First-principles data

beta-Ga2O3, aluminum interstitial defect (Al_i), q = +3; HSE06; d_Al–O (2 nearest O) 1.79 Å; Al–O bond-stretching force constant (2 nearest O neighbours) 11.8 eV/Å²; 3rd shortest Al–O interatomic distance 1.83 Å; k_stretch(Al–O) for the 3rd nearest O 8.7 eV/Å²; 4th shortest Al–O interatomic distance 1.94 Å; bond-stretching force constant k between Al and its 4th closest O atom 2.1 eV/Å²